rVV10 run on C9H5F3MoO3 in P1 finished: lowest optical phonon at the zone centre (negative if imaginary) = 39.08 cm⁻¹
DFT (r2SCAN) run on LuIrAl in P-62m, (0001) biaxial strain, ε∥ = -3.6%, ε⊥ = 0 finished: lowest optical phonon at the zone centre (negative if imaginary) = 84.73 cm⁻¹
rVV10 run on C8H7BrO2Ru in P-1, pressure: 6 GPa (remark: doubtful: the cell isn't fully relaxed) finished: lowest optical phonon at the zone centre (negative if imaginary) = 58.81 cm⁻¹
PET-OMAD-S (machine-learned potential) run on BaPbTe2 in P4/mmm finished: lowest optical phonon at the zone centre (negative if imaginary) = -48.59 cm⁻¹
PET-OMat-S (machine-learned potential) run on Ba2PdGa3 in Fmmm finished: lowest optical phonon at the zone centre (negative if imaginary) = 46.65 cm⁻¹
PET-OMat-S (machine-learned potential) run on SnHg5SeTe5 in Pm finished: lowest optical phonon at the zone centre (negative if imaginary) = -59.66 cm⁻¹
HSE06+D3(BJ) run on C13H9NSe in P212121, pressure: 2 GPa finished: lowest optical phonon at the zone centre (negative if imaginary) = 27.52 cm⁻¹
DFT (PBEsol) run on Fe7Sn7F34 in C2/m (remark: not the ground state) finished: lowest optical phonon at the zone centre (negative if imaginary) = -63.43 cm⁻¹
MACE-MPA-0 (machine-learned potential) run on BaPdP in P63/mmc finished: lowest optical phonon at the zone centre (negative if imaginary) = 58.79 cm⁻¹
PET-OMAD-S (machine-learned potential) run on Cd4HgZnS6 in P3m1 finished: lowest optical phonon at the zone centre (negative if imaginary) = 21.11 cm⁻¹
DFT (PBEsol) run on Ga2BN3 in Imm2, pressure: 7.5 GPa finished: lowest optical phonon at the zone centre (negative if imaginary) = 177.9 cm⁻¹
MACE-MPA-0 (machine-learned potential) run on ordered Hf0.25Zr0.75O2 in R-3m finished: lowest optical phonon at the zone centre (negative if imaginary) = 77.16 cm⁻¹
PET-OMat-S (machine-learned potential) run on Pb2Zn6Se4Te3S in Fmm2 finished: lowest optical phonon at the zone centre (negative if imaginary) = 23.06 cm⁻¹
hybrid DFT (HSE06) run on Y3C2 in R-3m finished: lowest optical phonon at the zone centre (negative if imaginary) = 81.84 cm⁻¹
DFT (PBEsol) run on AuGaO2 in P63/mmc, cell parameters taken from AgGaO2 finished: lowest optical phonon at the zone centre (negative if imaginary) = 51.46 cm⁻¹
DFT (r2SCAN) run on SnS2, sheet, +2.4% biaxial strain in its plane finished: lowest optical phonon at the zone centre (negative if imaginary) = 194.5 cm⁻¹